RPBE on r2SCAN+rVV10 geometries gives a short-circuited Mo(110)/Hf0.5Zr0.5O2(001)/Mo(110) capacitor with a polar Pca2_1 film (8 cation planes thick, ordered alloy, bcc Mo strained to fit the film, abrupt single-domain model, polarization counted from cubic fluorite, with Ta in place of all the outermost cations and 1/2 O added for each outermost cation at its top interface, polarized toward the top interface) (remark: not checked against measurements) an out-of-plane internal field E_int in the film (positive if parallel to the polarization) of -1.2 MV/cm.
RPBE on r2SCAN+rVV10 geometries gives a short-circuited Zr(0001)/ZrO2(001)/Zr(0001) capacitor with a polar Pca2_1 film (hcp zirconium constrained to the film's in-plane cell, film 8 cationic layers thick, one domain, sharp interfaces, polarization defined against the cubic fluorite parent) (remark: not checked against measurements; the electrode is strained by up to 6.2%; an electrode reconstructed) an out-of-plane internal field E_int in the film (positive if parallel to the polarization) of -0.8 MV/cm.
r2SCAN+rVV10 gives ferroelectric orthorhombic (Pca2_1) Hf0.5Zr0.5O2(001) sandwiched between VN(110) electrodes under short-circuit conditions (8 cation planes thick, ordered alloy, rock-salt VN strained to fit the film, single domain, polarization counted from cubic fluorite) (remark: not checked against measurements; the electrode is strained by up to 6.4%; an electrode reconstructed; an interface reacted) an out-of-plane internal field E_int in the film (positive if parallel to the polarization) of -0.8 MV/cm.
TASK on r2SCAN+rVV10 geometries gives a short-circuited Ru(0001)/HfO2(111)/Ru(0001) capacitor with a polar Pca2_1 film (6 cation planes thick, hcp Ru strained to fit the film, abrupt single-domain model, polarization counted from cubic fluorite, with 1 O removed for each outermost cation at its top interface, polarized toward the top interface) (remark: not checked against measurements) an out-of-plane internal field E_int in the film (positive if parallel to the polarization) of -3.4 MV/cm.
LDA on r2SCAN+rVV10 geometries predicts that a short-circuited TiC(111)/Ga0.67Sc0.33N(0001)/TiC(111) capacitor with a wurtzite film and C-terminated electrodes (8 cation layers thick, ordered alloy with zigzag minority-cation chains, rock-salt TiC strained to match the film, single domain) (remark: not checked against measurements; the electrode is strained by up to 6.3%; an electrode reconstructed; an interface reacted) has an out-of-plane internal field E_int in the film (positive if parallel to the polarization) of 0.6 MV/cm.
LDA on r2SCAN+rVV10 geometries gives an MFM capacitor at 0 V (ferroelectric: Pca21 Hf0.5Zr0.5O2 (111), both electrodes: Rh (111)) (6 cation planes thick, ordered alloy, fcc Rh strained to fit the film, abrupt single-domain model, polarization counted from cubic fluorite, with 1/2 O added and 1/2 H added for each outermost cation at its top interface, polarized toward the top interface) (remark: not checked against measurements) an out-of-plane internal field E_int in the film (positive if parallel to the polarization) of 2.5 MV/cm.
LDA on r2SCAN+rVV10 geometries gives a shorted capacitor of polar (Pca21) Hf0.5Zr0.5O2 (001) between Ti-ended TiN(111) electrodes (8 cation planes thick, ordered alloy, rock-salt TiN strained to fit the film, abrupt single-domain model, polarization counted from cubic fluorite, with Y in place of all the outermost cations and 1/2 O removed for each outermost cation at its top interface, polarized away from the top interface) (remark: not checked against measurements; the film became distorted at an interface) an out-of-plane internal field E_int in the film (positive if parallel to the polarization) of -7.5 MV/cm.
LDA on r2SCAN+rVV10 geometries predicts that a short-circuited TiN(111)/Al0.67Sc0.33N(0001)/TiN(111) capacitor with a wurtzite film and Ti-terminated electrodes (8 cation planes thick, ordered alloy with zigzag chains of the rarer cation, rock-salt TiN strained to fit the film, single domain, with Ga in place of all the outermost cations at its top interface, polarized toward the top interface) (remark: not checked against measurements; the electrode is strained by up to 5.6%; an interface reacted) has an out-of-plane internal field E_int in the film (positive if parallel to the polarization) of 0.2 MV/cm.
RPBE on r2SCAN+rVV10 geometries gives a shorted Al0.86Sc0.14N thin-film capacitor (wurtzite structure, (0001) orientation) with MoN(0001) electrodes terminated by nitrogen (8-cation-layer monodomain film, minority cations ordered in zigzag chains, sharp interfaces, NiAs-structure MoN electrodes strained to the film lattice) (remark: not checked against measurements; an electrode reconstructed; sensitive to spin) an out-of-plane internal field E_int in the film (positive if parallel to the polarization) of 3.9 MV/cm.
RPBE on r2SCAN+rVV10 geometries gives an MFM capacitor at 0 V (ferroelectric: Pca21 Hf0.5Zr0.5O2 (111), both electrodes: Ir (111)) (6 cation planes thick, ordered alloy, fcc Ir strained to fit the film, abrupt single-domain model, polarization counted from cubic fluorite, with 1/2 N added for each outermost cation at its top interface, polarized away from the top interface) (remark: not checked against measurements) an out-of-plane internal field E_int in the film (positive if parallel to the polarization) of -3.1 MV/cm.
PBEsol in Quantum ESPRESSO on r2SCAN+rVV10 geometries predicts that a shorted ferroelectric capacitor with P4mm BaTiO3(001) meeting the terminal Ru plane of RuAl(001) at both interfaces (17 cation layers, BaO-terminated, CsCl-type RuAl strained to match the film, abrupt interfaces, single domain) (remark: not checked against measurements; the electrode is strained by up to 5.9%; carriers spilled into the film in r2SCAN+rVV10, so barriers and fields reflect a pinned band edge, not the interface) has an out-of-plane internal field E_int in the film (positive if parallel to the polarization) of -0.6 MV/cm.
LDA on r2SCAN+rVV10 geometries gives a short-circuited Re(0001)/HfO2(001)/Re(0001) capacitor with a polar Pca2_1 film (hcp rhenium constrained to the film's in-plane cell, film 8 cationic layers thick, one domain, sharp interfaces, polarization defined against the cubic fluorite parent) (remark: not checked against measurements; the electrode is strained by up to 5.3%) an out-of-plane internal field E_int in the film (positive if parallel to the polarization) of 7.0 MV/cm.
LDA on r2SCAN+rVV10 geometries gives the Pt(001)/P4mm-PbTiO3(001)/Pt(001) junction in short circuit (17-cation-plane film, PbO-ended, fcc Pt epitaxially strained to the film, abrupt interfaces, one polar domain, outermost cation layer at the top interface 100 % Ba, positive bound charge at the top interface) (remark: not checked against measurements; carriers spilled into the film in r2SCAN+rVV10, so barriers and fields reflect a pinned band edge, not the interface) an out-of-plane internal field E_int in the film (positive if parallel to the polarization) of -3.5 MV/cm.
LDA on r2SCAN+rVV10 geometries gives a shorted capacitor of wurtzite AlN (0001) between Pt(111) electrodes (8 cation planes thick, fcc Pt strained to fit the film, abrupt single-domain model, with 1 N removed and 1 O added for each outermost cation at its top interface, polarized toward the top interface) (remark: not checked against measurements; an electrode reconstructed) an out-of-plane internal field E_int in the film (positive if parallel to the polarization) of -13.8 MV/cm.
LDA on r2SCAN+rVV10 geometries predicts that tetragonal P4mm BaTiO3 (001) grown on a SrO-terminated SrRuO3(001) bottom electrode and capped with an Al(001) top electrode, in short circuit (17 cation planes ending in TiO2, cubic perovskite SrRuO3 and fcc Al electrodes coherently matched to the film, abrupt single-domain model, P pointing from the top interface toward the bottom after self-switching from the opposite polarity) (remark: not checked against measurements; an electrode reconstructed; carriers spilled into the film in r2SCAN+rVV10, so barriers and fields reflect a pinned band edge, not the interface) has an out-of-plane internal field E_int in the film (positive if parallel to the polarization) of 1.1 MV/cm.
r2SCAN+rVV10 predicts that ferroelectric orthorhombic (Pca2_1) HfO2(001) sandwiched between IrAl(110) electrodes under short-circuit conditions (thickness 8 cation planes, CsCl-structured IrAl strained in plane to the ferroelectric, atomically sharp interfaces, monodomain, polarization with respect to the cubic fluorite phase) (remark: not checked against measurements; sensitive to the k-mesh) has an out-of-plane internal field E_int in the film (positive if parallel to the polarization) of 1.5 MV/cm.